Computed values

Calculations on alpha-Cu$_2$P$_2$O$_7$ with r2SCAN meta-GGA yield a band gap pressure coefficient of -37.0 meV/GPa, a theoretical dE_g/d ln V of 2.54 eV, a theoretical change in the smallest direct energy gap per unit volumetric strain of 2.90 eV, a logarithmic volume derivative of the magnetic moment of 0.03 and a bulk modulus under hydrostatic loading of 68.7 GPa.

With r2SCAN meta-GGA, we obtain for ZnIrSbO$_6$ in P4$_2$nm a band gap pressure coefficient of -5.9 meV/GPa, a theoretical dE_g/d ln V of 1.23 eV, a theoretical change in the smallest direct energy gap per unit volumetric strain of 1.14 eV, a logarithmic volume derivative of the magnetic moment of 0.21 and a bulk modulus under hydrostatic loading of 208 GPa.

Calculations on Li$_2$MgSi in P$\bar{4}$3m with r2SCAN meta-GGA yield a band gap pressure coefficient of 7.1 meV/GPa, a theoretical dE_g/d ln V of -0.33 eV, a theoretical change in the smallest direct energy gap per unit volumetric strain of -0.44 eV and a bulk modulus under hydrostatic loading of 47.0 GPa.

With r2SCAN+U, we obtain for NaCo3(HAsO4)2(AsO4) in C2/c a band gap pressure coefficient of 17.3 meV/GPa, a theoretical dE_g/d ln V of -1.84 eV, a theoretical change in the smallest direct energy gap per unit volumetric strain of -1.92 eV, a logarithmic volume derivative of the magnetic moment of 0.01 and a bulk modulus under hydrostatic loading of 106 GPa.

Calculations on MnCN$_2$ in R$\bar{3}$m with r2SCAN meta-GGA yield a band gap pressure coefficient of -46.3 meV/GPa, a theoretical dE_g/d ln V of 4.32 eV, a logarithmic volume derivative of the magnetic moment of 0.13 and a bulk modulus under hydrostatic loading of 93.2 GPa.

With r2SCAN+rVV10, we obtain for CrTeBr in P3m1 a band gap pressure coefficient of -60.9 meV/GPa, a theoretical dE_g/d ln V of 1.36 eV, a theoretical change in the smallest direct energy gap per unit volumetric strain of 1.58 eV, a logarithmic volume derivative of the magnetic moment of 0.21 and a bulk modulus under hydrostatic loading of 22.4 GPa.

Calculations on CaSeF6 in R-3 with r2SCAN meta-GGA yield a band gap pressure coefficient of -53.5 meV/GPa, a theoretical dE_g/d ln V of 0.47 eV, a theoretical change in the smallest direct energy gap per unit volumetric strain of 0.70 eV and a bulk modulus under hydrostatic loading of 8.7 GPa.

Calculations on CuSc2SbO6 in R3 with r2SCAN meta-GGA yield a band gap pressure coefficient of 14.1 meV/GPa, a theoretical dE_g/d ln V of -1.92 eV, a theoretical change in the smallest direct energy gap per unit volumetric strain of -1.99 eV and a bulk modulus under hydrostatic loading of 137 GPa.

Calculations on Sr$_2$CuRuO$_6$ in Cm with r2SCAN meta-GGA yield a band gap pressure coefficient of 1.6 meV/GPa, a theoretical dE_g/d ln V of -0.24 eV, a theoretical change in the smallest direct energy gap per unit volumetric strain of -0.17 eV, a logarithmic volume derivative of the magnetic moment of -0.40 and a bulk modulus under hydrostatic loading of 147 GPa.

With r2SCAN+rVV10, we obtain for C12H14CaN8 in P21/c a band gap pressure coefficient of 29.8 meV/GPa, a theoretical dE_g/d ln V of -0.50 eV, a theoretical change in the smallest direct energy gap per unit volumetric strain of -0.36 eV and a bulk modulus under hydrostatic loading of 16.9 GPa.

Calculations on BaAl$_2$Te$_4$ in I422 with r2SCAN+rVV10 yield a band gap pressure coefficient of -66.6 meV/GPa, a theoretical dE_g/d ln V of 1.76 eV, a theoretical change in the smallest direct energy gap per unit volumetric strain of 0.01 eV and a bulk modulus under hydrostatic loading of 26.4 GPa.

With r2SCAN meta-GGA, we obtain for DyP$_5$ in P2$_1$/m (remark: 4f levels left out) a band gap pressure coefficient of -21.1 meV/GPa, a theoretical dE_g/d ln V of 1.45 eV, a theoretical change in the smallest direct energy gap per unit volumetric strain of 0.82 eV and a bulk modulus under hydrostatic loading of 68.5 GPa.